{"formula": "AgScSe₂", "sg": "No. 164", "case": "holes", "xc": "HSE06 with spin–orbit coupling", "900 K Seebeck coefficient when doped to 1e+18 carriers per cubic centimeter [μV/K]": 578, "900 K Seebeck coefficient when doped to 1e+19 carriers per cubic centimeter [μV/K]": 387, "900 K Seebeck coefficient when doped to 1e+20 carriers per cubic centimeter [μV/K]": 237, "900 K Seebeck coefficient when doped to 1e+21 carriers per cubic centimeter [μV/K]": 141}